Calculated properties

an InMg₂LiTe₄(001) slab (I4̄2m) was studied in r²SCAN+rVV10, where its γ_surf equals 0.59 J/m^2.
a Sn₂YLuBaSe(001) slab (Pmmn) was studied in r²SCAN+rVV10, where its γ_surf equals 0.43 J/m^2.
ScBaO₂F (P4/mmm) was studied in r2SCAN meta-GGA, where its formation energy per atom equals -3.71 eV/atom.
Within G0W0 with spin-orbit coupling, Al₂HgS₄ (Fd3̄m) is found to have a calculated electronic band gap of 2.67 eV.
Within r2SCAN meta-GGA, TiPbAg₃LiO₆ (C2) is found to have a net spin moment of 0.00 Bohr magnetons per atom.
Mn₂AgLi₂SiTe₆ (C2) was studied in r2SCAN meta-GGA, where its net spin moment equals 0.75 Bohr magnetons per atom.
RhGe (Pnma) was studied in r2SCAN meta-GGA, where its bulk modulus B equals 170 GPa.
Within r2SCAN meta-GGA, an YGe₃(131) slab (Cmcm) is found to have a γ_surf of 0.91 J/m^2.
Within r²SCAN+U, brannerite-type V₂MnO₆ is found to have a mass per unit volume of 4.14 g/cm³ and an energy above the convex hull of competing phases of -16 meV per atom.
Within r2SCAN meta-GGA, Al₂₀Ga₃Nb₅Ti₂ (Cmmm) is found to have a modulus of elasticity in shear of 93 GPa and a Young's modulus of 225 GPa.
Ta₇BiSr₁₂O₃₂ (P1) was studied in HSE06 hybrid DFT, where its formation energy per atom equals -2.92 eV/atom.
Within r²SCAN+D4, the (001) surface of LuTe3 (P-1) is found to have a γ_surf of 0.10 J/m^2.
The point defect Hᵢ in Cd₂Rh₅B₂As (P4/mbm) was studied in DFT-LDA, where its binding energy of an extra hydrogen atom to the host lattice equals -0.51 eV, its lattice volume expansion due to a single hydrogen interstitial equals 4.1 Å³ and its change in total cell magnetisation on addition of one hydrogen atom equals 0.00 μB.
Within r2SCAN meta-GGA, MnVO3 (P-1) is found to have a net spin moment of 0.00 Bohr magnetons per atom.
Within HSEsol, Zn₇CdCu₁₆Si₇PoTe₃₂ (P4̄2m) is found to have a net spin moment of 0.00 Bohr magnetons per atom.
Within r2SCAN meta-GGA, a Cu₂Pt₃Li₂(100) slab (Ibam) is found to have a γ_surf of 1.20 J/m^2.